- Cd$_{2}$Cl$_{8}$InTl (C2/m): HSE06 theoretical band gap 3.6 eV
- Ba2Mg4ZnGa3 (P-4m2): r2SCAN electrons per atom (filled shells, Ga 4p) 3.5, band centre from the Fermi level (filled shells, Ga 4p) -1.40 eV
- RhB (P63/mmc): r2SCAN colour CIELAB (L*) 71, colour CIELAB (a*) 1, colour CIELAB (b*) -2, colour CIELAB (C*) 2
- RbInH4 (I41/a): HSE06 theoretical band gap 5.1 eV
- AuGaTe (P2$_{1}$/c): r2SCAN r2SCAN gap without the coupling 0.36 eV
- GaO$_{6}$RuSr$_{2}$ (Fm$\bar{3}$m): r2SCAN distance to the next valence band of its spin 0.36 eV
- La$_{3}$OSi$_{2}$ (C2/c): r2SCAN mean Bader basin volume (La) 24.4 Å³, mean Bader basin volume (Si) 31.7 Å³, mean Bader basin volume (O) 15.3 Å³
- CaBO2(OH) (P21/c): r2SCAN distance to the next valence band 0.01 eV
- BaScSe$_{2}$ (R$\bar{3}$m): r²SCAN+rVV10 states at the Fermi level 0.50 per eV per atom
- MgZrPt2Bi2 (I-42d): r2SCAN colour CIELAB (L*) 75, colour CIELAB (a*) -1, colour CIELAB (b*) 1, colour CIELAB (C*) 1
- Pt$_{2}$Se$_{6}$V (P2$_{1}$/m): HSE06 theoretical band gap 0.0 eV
- Cl$_{3}$Tl (C2/m): r²SCAN+rVV10 field gradient Vzz (Tl) 2.18 ×10²¹ V/m², field gradient's asymmetry (Tl) 0.08